First-principles data

unsupported 6-cation-layer (010) slab cleaved from ferroelectric o-ZrO₂ (Pca21), polar c axis, 2×1 surface cell (54 Å²), unpassivated, 1 Sr_Zr + 1 V_O per cell, Sr in the subsurface (second) cation layer by PBEsol on r²SCAN+rVV10 geometries (remark: not checked against measurements) -> E_sol vs. SrO (rock salt, consumed) and ZrO₂ (monoclinic, released) -0.030 eV per Sr, change in vacuum-level offset upon doping (face nearer the dopants minus far face) -0.74 eV